1. cubic Si in Fd-3m, strained along the (110) plane normal, no lateral cell relaxation: r²SCAN relative change in volume ΔV/V0 under 1.2% tensile strain 1.2 %, relative change in volume ΔV/V0 under 3% tensile strain 3.0 %, relative change in volume ΔV/V0 under 6% tensile strain 6.0 %, relative change in volume ΔV/V0 under 9% tensile strain 9.0 %, relative change in volume ΔV/V0 under 12% tensile strain 12.0 %, relative change in volume ΔV/V0 under 15% tensile strain 15.0 %